## Hf₇Nb₁₂Mo₂W₇C₂₁ in R3, rhombohedral, long dopant–dopant distance
HSE12 results
density of states within about 0.4 eV of the Fermi level: 0.174 states/eV per atom

## ZrNbSn2S8 in Pm, In substituting for Sn (site 2 of 2), 1 in 8
r²SCAN+D3(BJ) results
density of states within about 0.4 eV of the Fermi level: 0.194 states/eV per atom

## Ba2IrO4 in I4/mmm
PBEsol results
density of states within about 0.4 eV of the Fermi level: 0.464 states/eV per atom

## Mg₆ZnAl in P6̄m2, hexagonal, neutral aluminum vacancy, calculated in a cell of 48 atoms
SG4 results
remark: doubtful
density of states within about 0.4 eV of the Fermi level: 0.359 states/eV per atom

## fcc nickel, substitutional tantalum impurity, on 1 of 27 sublattice sites
MGGAC results
density of states within about 0.4 eV of the Fermi level: 1.043 states/eV per atom
spin polarisation near the Fermi level: -69.94 %
net spin moment of the cell: 16.55 μB
largest spin moment on one atom: 0.821 μB

## Ga₄Al₄N₇As in Cm, monoclinic, zinc at the aluminum position (site 1 of 4), on 1 of 8 sublattice sites
LDA results
density of states within about 0.4 eV of the Fermi level: 0.018 states/eV per atom

## MgPt5P in P4/mmm
LDA results
density of states within about 0.4 eV of the Fermi level: 0.419 states/eV per atom

## NiCu₂Al₄ in I4/mmm, tetragonal, neutral copper vacancy, calculated in a cell of 28 atoms
r²SCAN+rVV10 results
density of states within about 0.4 eV of the Fermi level: 0.250 states/eV per atom

## CaTi₂O₄ in Cmcm, orthorhombic, cadmium at the titanium position, on 1 of 12 sublattice sites
r²SCAN+SOC results
density of states within about 0.4 eV of the Fermi level: 0.392 states/eV per atom

## B20 NiSi in P213, Ru substituting for Si, 1 in 16
r2SCAN results
density of states within about 0.4 eV of the Fermi level: 0.345 states/eV per atom

## Hf₈C₂N₃ in C2/m, monoclinic
r2SCAN results
density of states within about 0.4 eV of the Fermi level: 0.402 states/eV per atom

## MoNiAs in P6̄2m, hexagonal, phosphorus at the arsenic position (3-fold site), on 1 of 9 sublattice sites
SG4 results
density of states within about 0.4 eV of the Fermi level: 0.713 states/eV per atom